DFT results

Q: What does r2SCAN meta-GGA give for Hf in the Mo Σ17 (530)[001] symmetric tilt GB (bcc) (Mo substitutional site, 2.6 Å off the boundary plane, 1 solute/0.87 nm²) (remark: this method missed its lab check)?
A: The segregation energy relative to a substitutional site in bulk Mo (negative = favorable segregation) is 0.26 eV.